formula  space group  system  method  remark  result
Ti3GaC  Cmmm  neutral Ti interstitial, 30-atom cell  DFT (PBEsol)  doubtful: the average over energy may be far from the value at the Fermi level itself, and can even change the other way  density of states N(E) averaged over approximately E$_F$ ± 0.4 eV 0.688 states/eV per atom
CdZn$_5$Se$_4$S$_2$  P31m, No. 157  -  DFT (PBEsol)  -  formation enthalpy -0.67 eV/atom
Ir3In7  Im-3m  neutral Ir-on-In antisite (7-fold site), 40-atom cell, Ir-rich  MACE-MPA-0 (machine-learned potential)  -  E$_{form}$ 1.07 eV
wolframite InNbO$_4$  -  -  HSE06 hybrid DFT  -  theoretical minimum direct energy gap 4.887 eV
Y$_3$Sc$_2$InN$_6$  C2, No. 5  -  r2SCAN meta-GGA  -  lattice parameter a 5.835 Å; lattice parameter b 10.02 Å; lattice parameter c 5.806 Å
Rb2FeSe2O6  R-3m  -  HSE06 hybrid DFT  -  theoretical HOMO-LUMO gap 3.808 eV; largest single-site spin moment (m$_{max}$) 3.645 μB
FeCoNi3  R3m  (11-20) surface, 4.9 Å film  DFT-LDA  -  theoretical band gap 0.00 eV
SrAu2ZnSn  I-4m2  (100) surface, 6.6 Å film  HSE06 hybrid DFT  doubtful  density of states N(E) averaged over approximately E$_F$ ± 0.2 eV 0.399 states/eV per atom
ordered Hf$_{0.75}$Zr$_{0.25}$N  P$\bar{6}$m2, No. 187  V$_\text{Hf}$ (q = 0) (site 2 of 2), 32-atom supercell  DFT-LDA  -  density of states N(E) averaged over approximately E$_F$ ± 0.4 eV 0.260 states/eV per atom
ZrS2  R-3m  sheet, 1 layer  r²SCAN+D3(BJ)  -  m$_e$* 0.53 m_0
Cu$_4$Ge$_2$S$_2$TeSe$_3$  P1, No. 1  -  r2SCAN meta-GGA  -  formation enthalpy -0.28 eV/atom
MgAg$_2$Cu(1 1 0)  Fm$\bar{3}$m, No. 225  6.7-Å-thick slab  r2SCAN meta-GGA  -  E$_{surf}$ 1.03 J/m^2